Computed values

compound & symmetry & system & theory & ionization potential [eV] & measured \\
\hline
RbBeCl$_3$ & Cmc2$_1$ & (010) face, film 13.7 angstroms in thickness & WC & 6.71 & - \\
MgMoF$_6$ & C2/m & two-dimensional structure, 1L & HSE03 & 7.52 & - \\
ZnTe & P4$_2$/mnm & (100) face, film 14.8 angstroms in thickness & HSE & 5.84 & ZnTe (phase not stated): ionisation energy 5.76 eV (photothreshold) \\
PbI$_2$ & P3m1 & two-dimensional structure, 4-layer & HSE & 6.68 & - \\
Pb5SnS6 & P2/m & (110) surface, 3.6 Å film & GGA-PBEsol & 4.00 & - \\
ordered GaAs$_{0.5}$Sb$_{0.5}$ & I$\bar{4}$2d & (110) face, film 4.2 angstroms in thickness & r²SCAN & 5.24 & - \\
Cs2CaCd2S4 & C2/m & (010) surface, 8.4 Å film & r²SCAN+D3(BJ) & 4.19 & - \\
cobaltite (CoAsS) & - & (010) face, film 5.5 angstroms in thickness & GGA-PBEsol & 4.69 & - \\